Calculated properties

- Ca2ZrSiO6 (P4/mmm), 1/1 SL: DFT (PBEsol) formation energy -3.0 eV per atom
- NiPtGe4 (P21212), 2 + 2 superlattice: SG4 density of states within about 0.4 eV of the Fermi level 0.369 states/eV per atom
- W4BC (Pca21), 2/2 SL: PET-MAD-S 1.6 (machine-learned potential) shear modulus (Hill average) 147.2 GPa, Young's modulus (Hill average) 380.8 GPa, Poisson's ratio (Hill average) 0.293, longitudinal speed of sound in a polycrystal 5.523 km/s, transverse speed of sound in a polycrystal 2.986 km/s, elastic Debye temperature 425.1 K
- Mg2Cd2CoCu3 (P4mm), 1/1 SL: DFT-LDA bulk modulus 109 GPa
- LiCuAl2Se2S2 (P-4), 2/2 SL: DFT (r2SCAN) volume 21 Å³ per atom
- NbS2 (R-3m): rev-vdW-DF2 density of states within about 0.4 eV of the Fermi level 0.516 states/eV per atom
- CoPd3 (P63/mmc): DFT (r2SCAN) density of states within about 0.4 eV of the Fermi level 1.041 states/eV per atom, spin polarisation near the Fermi level -62.46 %, largest spin moment on one atom 2.281 μB [experimental value: CoPd3 (phase not stated): ordered moment = 1.92 μB (for Co, neutron diffraction)]
- Hf3Ti3Te4Se2 (R32), 2/2 SL: DFT (r2SCAN) formation energy -0.9 eV per atom
- Rb2AgCuTe2 (P-6m2): PET-MAD-S 1.6 (machine-learned potential) volume 33 Å³ per atom
- BaGaBi (P3m1): hybrid DFT (HSE06) lattice constant a 4.701 Å, lattice constant c 5.327 Å, density 6.777 g/cm³, mean distance to the nearest neighbour 3.055 Å, mean distance from Bi to its 3 nearest neighbours 2.930 Å
- CrIrCo (P21/m): MACE-MPA-0 (machine-learned potential) volume 12 Å³ per atom
- Zr4Ta2BiSb (P4/mmm), 1/1 SL: SCAN density of states within about 0.4 eV of the Fermi level 0.663 states/eV per atom
- CdPbZr6 (P4/nmm), 2/2 SL: DFT (PBEsol) volume 22 Å³ per atom
- TaNi3Al2 (P4/mmm): DFT (r2SCAN) volume 12 Å³ per atom
- Fe3AlGe2 (P4/mmm): HSE12 calculated band gap 0.0 eV
- U2AsPS2 (P4/nmm), 1/1 SL: PBEsol+SOC (remark: doubtful) density of states within about 0.4 eV of the Fermi level 1.385 states/eV per atom, largest spin moment on one atom 1.419 μB, largest orbital moment on one atom, in size 1.762 μB
- MoRh (P4/mmm): DFT (r2SCAN) volume 15 Å³ per atom
- AlInB4 (Pmma), 2/2 SL: DFT (r2SCAN) bulk modulus 162 GPa
- Ta4ReWMnCr (Pmm2), 3/3 SL: HISS+SOC calculated band gap 0.0 eV
- GaTeSiAs, two-dimensional structure: BEEF-vdW calculated band gap 1.2 eV
- CaNiPdGeSi (Pma2), 2 + 2 superlattice: DFT (r2SCAN) mean distance from Pd to its 4 nearest neighbours 2.496 Å
- ScAgCdP2 (P3m1): DFT (r2SCAN) hole mass (harmonic mean over directions) 0.199 m_e
- ScZrP2 (R-3m): HSEsol density of states within about 0.4 eV of the Fermi level 0.307 states/eV per atom
- B2 MgLi: DFT (PBEsol) volume 20 Å³ per atom
- Hf2Zr2C2SeS (P-6m2), 3/3 SL: N12 formation energy -1.3 eV per atom
- NbB2 (R-3m): DFT-LDA density of states within about 0.4 eV of the Fermi level 0.151 states/eV per atom
- LiIrNiGa (F-43m): SevenNet-l3i5 (machine-learned potential) volume 12 Å³ per atom
- Zr2Si (I4/mcm): DFT (r2SCAN) lattice constant a 6.628 Å, lattice constant c 5.299 Å, density 6.007 g/cm³, mean distance to the nearest neighbour 2.768 Å, mean distance from Si to its 10 nearest neighbours 2.792 Å [experimental value: a = 6.609 Å (tetragonal), density = 6.04 g/cm³ (Al2Cu type)]
- HgAs2 (P63/mmc): RPA@r²SCAN (remark: doubtful: it includes the strain energy of another functional's geometry) formation energy 0.1 eV per atom
- HfPtCo4 (F-43m): DFT (r2SCAN) net magnetic moment 1.1 μB per atom
- CsKTl2Pb2 (P4mm): PET-OMat-S (machine-learned potential) volume 41 Å³ per atom
- Y2SeSF2 (P2/c), 2/2 SL: PET-MAD-S 1.6 (machine-learned potential) bulk modulus 69 GPa